Simulation summary

At the DFT (PBEsol) level, B2Nb2SO7 [Cm] (ε_biax = -3% in the (010) plane) shows a distance from S to its farthest first-shell neighbor of 1.844 Å and a (010) out-of-plane strain of 1.185 %.
At the DFT (PBE) level, Pb2Sn4S3Se3 [Pm] (uniaxial [001] strain of -0.5%) shows a distance from S to its farthest first-shell neighbor of 3.179 Å.
According to PBE+D3(BJ), Nb2WMoS8 [Pmm2] (uniaxial [100] strain of +2%) has a distance from S to its farthest first-shell neighbor of 2.461 Å and a mean transverse normal strain of -0.352 %.
At the DFT (PBE) level, Ti2NbVS8 [Pmmm] shows a distance from S to its farthest first-shell neighbor of 2.546 Å.
At the rVV10 level, Sn4Ge4Te9S3 [P1] (uniaxial [100] strain of -3%) shows a distance from S to its farthest first-shell neighbor of 2.293 Å and a mean transverse normal strain of 1.004 %.
At the r2SCAN meta-GGA level, Pb2STe [Pmm2] (+3% biaxial strain in the (100) plane) shows a distance from S to its farthest first-shell neighbor of 3.661 Å and a (100) out-of-plane strain of -1.942 %.
According to PBE+D3(BJ), ZrSn3S8 [C2/m] (+0.5% uniaxial strain along [010]) has a distance from S to its farthest first-shell neighbor of 2.624 Å and a mean transverse normal strain of -0.132 %.
At the r2SCAN+D3(BJ) level, Zr2TiSSe5 [Cm] (uniaxial [010] strain of -1%) shows a distance from S to its farthest first-shell neighbor of 2.539 Å and a mean transverse normal strain of 0.214 %.
According to r2SCAN meta-GGA, In2TeS [Fmmm] (+1% biaxial strain in the (100) plane) has a distance from S to its farthest first-shell neighbor of 2.504 Å and a (100) out-of-plane strain of -0.405 %.
At the PBE+D3(BJ) level, ZrSnS4 [P2/m] (uniaxial [001] strain of -2%) shows a distance from S to its farthest first-shell neighbor of 2.622 Å and a mean transverse normal strain of 0.765 %.
At the PBE+D3(BJ) level, HfSn2S6 [C2/m] (under 1.5 GPa pressure) shows a distance from S to its farthest first-shell neighbor of 2.599 Å and a change in cell volume of -4.215 %.
At the PBE+D3(BJ) level, WMo2VS8 [Pmm2] (ε_biax = -1.5% in the (100) plane) shows a distance from S to its farthest first-shell neighbor of 2.403 Å and a (100) out-of-plane strain of 0.446 %.
At the DFT (PBE) level, Co2SSb2O [Pm] (ε_biax = +1.5% in the (010) plane) shows a distance from S to its farthest first-shell neighbor of 2.503 Å and a (010) out-of-plane strain of -1.311 %.
At the DFT (PBEsol) level, CuSbS2 [Pnma] shows a distance from S to its farthest first-shell neighbor of 2.481 Å.
At the DFT (PBE) level, Pb6SeS5 [C2/m] (+0.75% biaxial strain in the (010) plane) shows a distance from S to its farthest first-shell neighbor of 3.059 Å and a (010) out-of-plane strain of -0.551 %.
At the DFT (PBE) level, CdHgSTe [Pmm2] (ε_biax = +0.5% in the (001) plane) shows a distance from S to its farthest first-shell neighbor of 2.654 Å and a (001) out-of-plane strain of -0.723 %.